Calculated properties

NbTi2C2N (P3m1) / MACE-MPA-0 (machine-learned potential) / G_VRH 182.6 GPa / aggregate Young's modulus Y (VRH) 451.8 GPa / C11 526.0 GPa / C12 167.4 GPa / C13 177.9 GPa / C33 482.4 GPa